Simulation summary

Formula & System & Theory & Remark & Formation energy (charge 0) [eV] & Formation energy (charge -2) [eV] \\
\hline
amorphous indium gallium oxide (In:Ga = 3:1 in atomic ratio) with interstitial oxygen & at a site where it rests at charge 0 as a peroxide ion, with O bonded to Ga at 1.95 Å, In at 2.22 Å, and O bonded to Ga at 1.93 Å, In at 2.33 Å, Fermi level at the conduction band minimum, against ½O2 & DFT-HSE06 & a learned potential made the glass; not checked against measurements, and a related check on crystals missed; one site in one model & 1.09 & 0.16 \\